{"formula": "MgZn₃Hg₂S₅Se", "sg": "Cm, #8", "xc": "r2SCAN", "directional harmonic mean hole mass ⟨1/m_h*⟩⁻¹ [m₀]": 0.360, "highest zone-center phonon frequency of the computed cell [cm^-1]": 353.8, "formation energy referenced to the Cm phases of MgZn₅S₅Se and MgHg₅S₅Se [meV per atom]": 13.10}
{"formula": "Gd2S3-type Y₂O₃", "sg": "Pnma, #62", "xc": "TASK", "calculated direct gap E_g,dir [eV]": 4.149, "experimental value": "Y2O3 (Ia-3): band gap = 5.6 eV (approximate)"}